{"formula": "C2H4 bound to the Ca atom in the +1% strained MgO(001) surface", "xc": "PBE-D3", "separation between adsorbate and surface site [angstrom]": 3.03, "vacuum-level shift ΔE_vac [eV]": -0.23}
{"formula": "N2 bound to the (001) face of MgO strained by −1%", "xc": "PBE-D3", "separation between adsorbate and surface site [angstrom]": 2.53, "vacuum-level shift ΔE_vac [eV]": -0.087}
{"formula": "PH3 on Zn in MgO(001) at +1% strain", "xc": "PBE-D3", "separation between adsorbate and surface site [angstrom]": 2.70, "vacuum-level shift ΔE_vac [eV]": -0.41}